First-principles data

compound  case  method  remark  result
InGaZnO4 (R3m) with Br on 6.25% of the O sites (3.1×10²¹ cm⁻³)  crystal with Ga and Zn in separate layers, periodic array of neutral dopants, site beside 1 Ga and 3 Zn, at the undoped r2SCAN lattice, site symmetry 3m, no spin-orbit coupling  r2SCAN meta-GGA  the same calculation in HSE06 missed its lab check; the structure may be peculiar to so small a cell  rise of the absorption edge (undoped host with as many electrons in rigid bands) 1.984 eV; optical effective mass (undoped host with as many electrons in rigid bands) 0.659 m_e; unscreened plasma energy (undoped host with as many electrons in rigid bands) 2.53 eV
Re-doped In<sub>2</sub>O<sub>3</sub> (Ia-3, 9.5×10²⁰ cm⁻³, 3.12% of In sites substituted)  periodic supercell, dopant charge state q = 0, site next to 6 O, undoped r2SCAN cell parameters, site point group -3, SOC not included  r2SCAN meta-GGA  the same calculation in HSE06 missed its lab check  rise of the absorption edge (undoped host with as many electrons in rigid bands) 1.221 eV; optical effective mass (undoped host with as many electrons in rigid bands) 0.389 m_e; unscreened plasma energy (undoped host with as many electrons in rigid bands) 1.84 eV
Ge:V (Fd-3m, [V] = 6.8×10²⁰ cm⁻³, 1.56% of Ge sites)  periodically repeated neutral dopants, lattice constants fixed at the undoped r2SCAN values, no SOC, L-point conduction band edge  LAK on r2SCAN geometries  the same calculation in HSE06 missed its lab check  rise of the absorption edge (undoped host with as many holes in rigid bands) 0.589 eV; optical effective mass (undoped host with as many holes in rigid bands) 0.296 m_e; unscreened plasma energy (undoped host with as many holes in rigid bands) 1.78 eV
heavily doped ZnSe (F-43m) with 3.12% substitution of Se by Cl ([Cl] = 6.9×10²⁰ cm⁻³)  neutral dopants arranged periodically, fixed undoped r2SCAN cell, without spin-orbit interaction  HSE06 on r2SCAN geometries  this method missed its lab check; the sampled k-points may miss some valleys  rise of the absorption edge (undoped host with as many electrons in jellium) 1.273 eV; optical effective mass (undoped host with as many electrons in jellium) 0.364 m_e; unscreened plasma energy (undoped host with as many electrons in jellium) 1.61 eV
InSb (F-43m) with C on 3.12% of the Sb sites (4.5×10²⁰ cm⁻³)  periodic array of neutral dopants, at the undoped r2SCAN+rVV10 lattice, no spin-orbit coupling  r2SCAN meta-GGA  the same calculation in HSE06 missed its lab check  rise of the absorption edge (undoped host with as many holes in rigid bands) 0.404 eV; optical effective mass (undoped host with as many holes in rigid bands) 0.375 m_e; unscreened plasma energy (undoped host with as many holes in rigid bands) 1.29 eV
R3m InGaZnO<sub>4</sub> with 11.1% of the In atoms replaced by Re (1.4×10²¹ cm⁻³)  gallium and zinc occupying different crystal layers, neutral dopant superlattice, r2SCAN cell parameters of the undoped host, SOC excluded  HSE06 on r2SCAN geometries  this method missed its lab check  rise of the absorption edge (undoped host with as many electrons in rigid bands) 1.341 eV; optical effective mass (undoped host with as many electrons in rigid bands) 0.455 m_e; unscreened plasma energy (undoped host with as many electrons in rigid bands) 2.03 eV
Zn<sub>2</sub>SnO<sub>4</sub> (P<sub>4122</sub>) with substitutional H_O on 1.56% of O sites, 7.7×10²⁰ /cm³  neutral dopants in a periodic supercell, site with 3 Zn and 1 Sn neighbours, lattice fixed at the undoped host's r2SCAN values, site symmetry 1, without spin-orbit coupling  LAK on r2SCAN geometries  the same calculation in HSE06 missed its lab check  rise of the absorption edge (undoped host with as many electrons in rigid bands) 0.942 eV; optical effective mass (undoped host with as many electrons in rigid bands) 0.400 m_e; unscreened plasma energy (undoped host with as many electrons in rigid bands) 1.63 eV
heavily doped CdTe (F-43m) with 6.25% substitution of Cd by Li ([Li] = 9.0×10²⁰ cm⁻³)  non-SOC calculation, ordered array of charge-neutral dopants, undoped r2SCAN+rVV10 cell parameters  LAK on r2SCAN geometries  the same calculation in HSE06 missed its lab check  rise of the absorption edge 0.488 eV; optical effective mass of the holes 0.677 m_e; unscreened plasma energy 1.36 eV